Task: estimate the r2SCAN result for La$_5$GeSi$_2$ in I4/mcm.
Answer: Si–Si nearest-neighbor distance 2.54 Å, closest La–Si contact distance 3.16 Å and closest La–Ge contact distance 3.30 Å

Task: estimate the r2SCAN result for intermetallic YbPtIn in P-62m.
Answer: closest Pt–In contact distance 2.78 Å and closest Yb–Pt contact distance 3.03 Å

Task: estimate the r2SCAN result for intermetallic Ni$_5$PdCu$_6$ in Immm.
Answer: Ni–Ni nearest-neighbor distance 2.44 Å, closest Ni–Cu contact distance 2.45 Å and closest Ni–Pd contact distance 2.56 Å

Q: What does r2SCAN give for SrAu5Si2Bi in P4/mmm?
A: The closest Au–Si contact distance is 2.36 Å, the closest Au–Bi contact distance is 3.00 Å and the closest Sr–Au contact distance is 3.27 Å.

Task: estimate the r2SCAN result for intermetallic CrAl$_6$ in Cmcm.
Answer: closest Cr–Al contact distance 2.48 Å

Task: estimate the r2SCAN+rVV10 result for Np$_2$OF$_8$ in Immm.
Answer: closest Np–F contact distance 1.98 Å and closest Np–O contact distance 2.03 Å

Q: What does r2SCAN give for Ti4PtC2 in Cmcm?
A: The closest Ti–C contact distance is 2.12 Å and the closest Ti–Pt contact distance is 2.52 Å.

Task: estimate the r2SCAN+U result for Zn$_3$Cr$_4$(PO$_4$)$_6$ in P-1.
Answer: closest P–O contact distance 1.49 Å, closest Cr–O contact distance 1.89 Å and closest Zn–O contact distance 1.95 Å